Calculated properties

orthorhombic Cs3ReO5 in No. 19 / r²SCAN0 (remark: without LO-TO splitting) / highest optical phonon frequency at Γ 921 cm-1
Ag2ZnGa in Pmm2 / r²SCAN+rVV10 / calculated energy band gap 0.00 eV
cubic sodium hydride in No. 225 / HSE06 hybrid DFT (remark: or more) / minimum same-k energy spacing between the topmost valence band and the next near the valence band maximum in HSE06 3.00 eV
triclinic ScTeSe in No. 2 / HSE06 hybrid DFT / calculated Eg (direct) 0.75 eV